formula, space group, method, ΔE from this crystal to the lowest-energy alternative found by structure search [meV atom⁻¹]
K6Si2O7, R-3, "a search for other structures (PBEsol, from learned potentials' guesses)", 9
calcite-type AlBO3, -, the learned potential PET-MAD, 42